Computed values

Task: estimate the r²SCAN (our DFT code, on a learned potential's structure, mesh ang: 32) result for a Σ9(221) grain boundary in Rh with F for its roomy atom.
Answer: segregation energy per defect -2.12 eV and boundary energy γ -0.38 J/m^2

Task: estimate the PET-MAD (a learned potential) result for a Σ5(210) GB in Mo with interstitial S at site 2.
Answer: segregation energy per defect -2.39 eV, boundary energy γ 0.23 J/m^2 and excess volume per unit grain boundary area 0.607 Å

Task: estimate the r²SCAN (VASP, on a learned potential's structure, cutoff ev: 450, mesh ang: 45) result for the Cu Σ19(331) GB with S substituting for Cu at the open site in the 2× supercell.
Answer: segregation energy per defect -0.78 eV and boundary energy γ 0.47 J/m^2

Task: estimate the a tunnelling model on HSE06 + SOC result for the B-for-Ge substitution on the amorphous side of the Ti0.50(Si,Ge)0.50/Si0.5Ge0.5 junction (sample 13, site 3, local environment: 5 Ti, 1 Ge, 1 Si).
Answer: log10 of the specific contact resistivity in Ω·cm² -8.60

Task: estimate the MP2 (PySCF) result for H3C–SiH3 bond insertion by GeH(NH2).
Answer: singlet–triplet separation of the inserting reagent 190.09 kJ mol⁻¹

Task: estimate the the mean of r²SCAN and BEEF-vdW result for an O adlayer on a monolayer Nb film on the Mo(110) substrate.
Answer: O adsorption energy at 1/4 ML coverage -4.79 eV, adsorption energy E_ads of the O added between 1/4 and 1/2 ML -4.30 eV, differential E_ad of O (θ from 1/2 to 1 ML) -3.48 eV, Δφ(θ = 1/4 ML) -0.05 eV, wavenumber of the perpendicular mode of adsorbed O at 1/4 ML 497 1/cm and energy to exchange the top two layers with adsorbed oxygen 0.35 eV atom⁻¹

Q: What does RPA (GPAW, free layers: 2, k points: 6, layers: 4) give for an oxygen adlayer on a Pt(111) slab at +2.5% strain with the second metal layer replaced by Ir?
A: The O adsorption energy at 1/4 ML coverage is -1.08 eV and the adsorption energy E_ads of the O added between 1/4 and 1/2 ML is -0.78 eV.

Q: What does ωB97M-V (Psi4, def2-TZVPD, basis: def2-QZVPPD) give for the molecule with the structural formula (H3C)3Si-OH?
A: The energy change on reaction with one CF radical is -2.243 eV.

Task: estimate the HSE06 + SOC result for the P-doped a-Ti0.33Si0.67/Si contact (sample 1, dopant on Si site 12 in the film, coordination 4 Ti + 4 Si).
Answer: E_seg relative to the bulk -0.75 eV and electron barrier height shift 0.06 eV

Q: What does HSE06 (VASP, on a learned potential's structure) give for one nitrogen atom moving along the C-O-Si⁴⁺ linkage (one Si⁴⁺ replaced by C) in the amorphous SiO2 network (model B, across 2, 117° Si-O-Si angle)?
A: The formation energy with respect to the atom in crystalline silicon is 2.41 eV.

Q: What does r²SCAN (our DFT code, unrelaxed) give for As_Si at the a-Ti0.33Si0.67/Si contact (plane 3, site 1, 4 Si neighbours, sample 4)?
A: The E_seg relative to the bulk is -0.49 eV and the electron barrier height shift is -0.782 eV.

Task: estimate the the mean of r²SCAN and BEEF-vdW result for an oxygen adlayer on a Ru(0001) slab at -2.5% strain with the second metal layer replaced by Os.
Answer: differential E_ad of O (θ from 1/2 to 1 ML) -1.36 eV and energy to exchange the top two layers with adsorbed oxygen 0.15 eV atom⁻¹

Task: estimate the a tunnelling model on HSE06 + SOC result for C for Si in the film (site 11, with 9 Ti as neighbours) at a contact of amorphous Ti0.62Si0.38 on Si, sample 4.
Answer: log10 of the specific contact resistivity in Ω·cm² -9.22

Q: What does the mean of r²SCAN and BEEF-vdW give for O on 2 ML Ni/Cu(111)?
A: The O adsorption energy at 1/4 ML coverage is -2.47 eV and the energy to exchange the top two layers with adsorbed oxygen is 0.00 eV atom⁻¹.

Task: estimate the HSE06 (our DFT code, unrelaxed, k points: 2, spin: True, spin orbit: False) result for the Si/amorphous Co0.50Si0.50 interface (sample 2) with Sb in place of Si at site 3 of layer 1 (neighboring atoms: 4 Co and 2 Si).
Answer: E_seg relative to the bulk -0.99 eV and electron barrier height shift -0.160 eV

Q: What does HSE06 + SOC give for In_Si at the a-Ti0.62(Si,Ge)0.38/Si0.5Ge0.5 contact (sample 1, plane 3, site 1, neighbours: 2 Ge, 2 Si)?
A: The E_seg relative to the bulk is -0.44 eV and the electron barrier height shift is 0.339 eV.